Computed values

palladium silicide (Pd2Si) (P-62m), Si excess of 0.2 at.% / PBEsol + dilute-defect thermodynamics (remark: the same calculation in r2SCAN missed its lab check on diffusion in compounds; a lower path may exist; the crystal distorts easily, so it may depend on the cell) / Arrhenius activation energy of D_c for the Si antisite-vacancy pair at 300 °C, including defect formation and migration: 2.76 eV
zirconium disilicide (ZrSi2) (Cmcm), Si excess of 0.2 at.% / RPBE + dilute-defect thermodynamics (remark: the same calculation in r2SCAN missed its lab check on diffusion in compounds; a lower path may exist) / Arrhenius activation energy of D_b for the Si antisite-vacancy pair at 300 °C, including defect formation and migration: 4.80 eV / Arrhenius activation energy of D_b for the Zr antisite-vacancy pair at 300 °C, including defect formation and migration: 8.35 eV / sum of effective formation and migration energies for Zr interstitial diffusion along b at 300 °C: 10.82 eV
LuSi (Cmcm), 0.2 at.% excess Lu / r2SCAN + dilute-defect thermodynamics (remark: this method missed its lab check on diffusion in compounds; a lower path may exist) / Arrhenius activation energy of D_c for the Si antisite-vacancy pair at 300 °C, including defect formation and migration: 11.61 eV
titanium monosilicide (TiSi) (Pnma), Si excess of 0.2 at.% / r2SCAN + dilute-defect thermodynamics (remark: this method missed its lab check on diffusion in compounds; a lower path may exist) / Arrhenius activation energy of D_a for the Si antisite-vacancy pair at 300 °C, including defect formation and migration: 3.51 eV
RhSi (P213), 0.2 at.% excess Rh / PBEsol + dilute-defect thermodynamics (remark: the same calculation in r2SCAN missed its lab check on diffusion in compounds; a lower path may exist) / apparent diffusion activation energy at 300 °C, Si antisite–vacancy complex mechanism, formation plus migration: 10.96 eV / total effective activation energy for diffusion by vacancy pairs (divacancies) at 300 °C, formation plus migration: 3.75 eV
calcium monosilicide (CaSi) (Cmcm), Si excess of 0.2 at.% / PBEsol + dilute-defect thermodynamics (remark: the same calculation in r2SCAN missed its lab check on diffusion in compounds; a lower path may exist) / Arrhenius activation energy of D_c for the Si antisite-vacancy pair at 300 °C, including defect formation and migration: 1.16 eV / E_a,eff for Si_i-mediated diffusion along [001] at 300 °C (formation + migration): 1.58 eV
palladium monosilicide (PdSi) (Pnma), Si excess of 0.2 at.% / RPBE + dilute-defect thermodynamics (remark: the same calculation in r2SCAN missed its lab check on diffusion in compounds; a lower path may exist) / Arrhenius activation energy of D_b for the Si antisite-vacancy pair at 300 °C, including defect formation and migration: 1.10 eV / Q_eff for b-axis diffusion via divacancies at 300 °C, E_f + E_m: 2.11 eV